DFT results

near-interface O_i at the GaN(0001)/Al2SiO5 interface, 3.1 Å into the amorphous Al2SiO5 from interface 2, the N face, (000-1), of GaN against Al2SiO5, bonded to 1 Al + 1 O at charge +1, bonded to 1 Al + 1 Si at charge -2 / r²SCAN (remark: one site in one model; shallow levels aren't counted; includes a wider rearrangement of the stack; the defect moves or rebonds away from this site) / charge state with minimum formation energy at the GaN VBM: 0.00 e / q(E_F = E_CBM), GaN: -2 e
Ga_Si near the Si3N4/GaN polar-face interfaces, 2.8 Å into the amorphous Si3N4 from interface 2, the N face, (000-1), of GaN against Si3N4, at a site bonded to 4 N / HISS (remark: one site in one model; shallow levels aren't counted) / charge state with minimum formation energy at the GaN VBM: 0.00 e / q(E_F = E_CBM), GaN: -1 e
Al vacancy near the interface of Al0.25Ga0.75N strained in-plane to the GaN(0001) lattice, GaN (000-1) N-face against Al0.25Ga0.75N, interface 2, 3.5 Å into Al0.25Ga0.75N, site bonded to 4 N / HSE (remark: one site in one model; shallow levels aren't counted; the defect moves or rebonds away from this site) / charge state with minimum formation energy at the GaN VBM: 4 e / q(E_F = E_CBM), GaN: -3 e
Ga dangling bond (backed by three N) after Br addition, near the interface of SiO2 on the polar faces of GaN, in the GaN, 0.7 Å away from interface 1 with SiO2, gallium face (0001) / HISS (remark: one site in one model; shallow levels aren't counted; a lower structure may be missing; the passivant also bonds to other atoms; the passivant doesn't stay bonded at the defect; the defect moves or rebonds away from this site) / charge state with minimum formation energy at the GaN VBM: 2 e / q(E_F = E_CBM), GaN: 0.00 e
Ga vacancy near the pseudomorphic Al0.5Ga0.5N/GaN(0001) interface, 4.1 Å into Al0.5Ga0.5N from interface 1, Ga-face (0001) GaN against Al0.5Ga0.5N, site bonded to 4 N / r²SCAN (remark: one site in one model; shallow levels aren't counted) / charge state with minimum formation energy at the GaN VBM: 0.00 e / q(E_F = E_CBM), GaN: -3 e